Simulation summary

Ga$_2$N$_4$SnZn [Pmm2, no. 25], neutral nitrogen self-interstitial, periodic cell with 32 atoms by HISS (remark: doubtful) → calculated largest gap near E$_F$ 1.118 eV
AuCdCs$_2$O [P2$_1$/m, no. 11], (010) surface plane, 4.9 Å thick film by DFT-r2SCAN → E$_{vac}$ − E$_{CBM}$ 1.53 eV
CoFeGa [I4mm, no. 107] by HSE12s → calculated bandgap 0.00 eV
L11 PtCu [R-3m] by r2SCAN+SOC → average DOS within approximately ±0.4 eV of the Fermi level 0.504 states/eV per atom
hexagonal B$_2$Hf, hafnium-site lithium, site fraction 1/8 by DFT-HSE06 → ΔE$_{sub}$ 3.43 eV
Fe3GaSn2 [P6/mmm], neutral Ga-on-Sn antisite, 36-atom cell, from the pure elements by r2SCAN+rVV10 (remark: doubtful: it includes the strain energy of another functional's geometry) → E$_f$ -0.29 eV
Cd4Zn3Se2Te5 [R3m] by DFT-r2SCAN → calculated largest gap near E$_F$ 0.788 eV, calculated occupied-unoccupied gap 0.788 eV
CrGaMgS$_4$ [Imma, no. 74], neutral magnesium vacancy, 28-atom cell, chemical potentials of the pure elements by DFT (LDA) (remark: doubtful: it includes the strain energy of another functional's geometry) → E$_f$ 4.14 eV
HgMgS$_3$Zn [Imm2, no. 44] by DFT-PBEsol (remark: without LO-TO splitting) → highest Γ-point phonon frequency 360 1/cm
Al$_3$Cu$_2$PdScZr$_2$ [Amm2, no. 38], palladium-site indium, site fraction 1/4 by DFT-r2SCAN → ΔE$_{sub}$ 2.32 eV
benitoite-type BaO$_9$Si$_4$, silicon-site tungsten (4-fold site), site fraction 1/8 by DFT-r2SCAN → ΔE$_{sub}$ 5.25 eV
CoS$_2$Te [R$\bar{3}$m, no. 166], neutral cobalt vacancy, 28-atom cell, chemical potentials of the pure elements by DFT (LDA) (remark: doubtful: it includes the strain energy of another functional's geometry) → E$_f$ 2.01 eV
ordered AlP$_{0.6}$Sb$_{0.4}$ [Imm2, no. 44] by PET-OMAD-S (machine-learned potential) → mean atomic volume 23.5 Å³/atom
Fe6PtPdNi2 [P4mm], (110) surface, 3.7 Å film by DFT-PBEsol → net magnetic moment μ 1.96 μB per atom
ordered Sr$_{0.5}$Ca$_{0.5}$Ga$_2$O$_4$ [Imm2, no. 44], neutral strontium self-interstitial, 28-atom cell, chemical potentials of the pure elements by SevenNet-l3i5 (machine-learned potential) → E$_f$ -0.35 eV
ordered Si$_{0.5}$Ge$_{0.5}$ [Amm2, no. 38], at a (10$\bar{1}$0) biaxial strain of +1.5% by TASK → calculated largest gap near E$_F$ 0.771 eV, calculated occupied-unoccupied gap 0.771 eV; vs experiment: Si0.5Ge0.5 (alloy, amorphous): optical gap = 1.45 eV (film, hydrogenated a-Si,Ge:H, about 50 at.% Ge, glow discharge, Tauc plot)
CHf$_2$N$_2$Nb [I4mm, no. 107], (110) surface plane, 9.0 Å thick film by r2SCAN+D3(BJ)-ATM+SOC → work function φ 2.69 eV
half-Heusler RhScTe, rhodium-site platinum, site fraction 1/8 by PET-OMat-S+D3(BJ) (machine-learned potential) → ΔE$_{sub}$ 0.40 eV
CuGe$_4$La$_2$Pt [Amm2, no. 38], (010) surface plane, 8.7 Å thick film by DFT-HSE06 (remark: doubtful: it includes the strain energy of another functional's geometry) → specific surface energy 1.18 J/m²
As$_3$Ga$_2$In [Pmm2, no. 25] by DFT-HSE06 → calculated largest gap near E$_F$ 0.842 eV, calculated occupied-unoccupied gap 0.842 eV
BaGe$_3$Rh [I4mm, no. 107] by DFT-HSE06 → average DOS within approximately ±0.2 eV of the Fermi level 0.316 states/eV per atom
BrHN$_2$Sr$_4$ [R$\bar{3}$m, no. 166], nitrogen-site oxygen, site fraction 1/8 by DFT-HSE06 (remark: doubtful: it includes the strain energy of another functional's geometry) → ΔE$_{sub}$ -2.77 eV
AuCsF$_6$ [R$\bar{3}$m, no. 166], (11$\bar{2}$0) surface plane, 16.1 Å thick film by HSE12 → ionisation energy 10.97 eV
AsPd$_2$Se [P2$_1$/c, no. 14] by v2-sregTM → average DOS within approximately ±0.4 eV of the Fermi level 0.481 states/eV per atom